First-principles data

Within HSE06, Sr₆AsP₂At₃ [C2/m] (uniaxially strained by +1% along [100]) is found to have a theoretical band-gap energy of 2.22 eV.

Pb₂ScBiO₆ [R3̄] was studied in HSE06, where its E_form equals -1.62 eV atom⁻¹.

Within B3LYP, C₆H₈Cl₂N₂Pd [P2/c] (biaxially strained by +1% in the (010) plane) is found to have a theoretical band-gap energy of 3.30 eV.

NbIr2Co [Cmcm] was studied in r2SCAN, where its V/N equals 13.9 Å³/atom.

RuIn2 [P4/mmm] was studied in r2SCAN, where its Debye temperature from elastic wave velocities equals 317.0 K.

In₃AlP₂Sb₂ [P4̄m2] was studied in HSE06, where its lattice parameter along the a axis equals 4.317 Å, its lattice parameter c equals 12.18 Å, its ρ_calc equals 4.950 g/cm^3 and its mean nearest-neighbor separation equals 2.608 Å.

MnIr₂Ge [Fm3̄m] was studied in RPA@PBEsol (remark: doubtful: it includes the strain energy of another functional's geometry), where its E_form equals -0.25 eV atom⁻¹.

Within MACE-MPA-0 (machine-learned potential), LaBiO₂Te [P2₁/m] is found to have a V/N of 23.7 Å³/atom.

Li2GeCl4 [I4/mmm] was studied in rev-vdW-DF2, where its lowest ω_opt(Γ) (< 0 if imaginary) equals -185.1 cm^-1.

CdSnBr₆ [P3̄] was studied in LAK (remark: doubtful: it includes the strain energy of another functional's geometry), where its E_form equals -0.99 eV atom⁻¹.

Within MACE-MPA-0 (machine-learned potential), Ti6In2C [Fm-3m] (remark: without LO-TO splitting) is found to have a highest optical phonon frequency at Γ of 419 cm^-1.

TiRuRhAl [F4̄3m] (biaxially strained by -2.4% in the (110) plane) was studied in MS0, where its V/N equals 13.3 Å³/atom.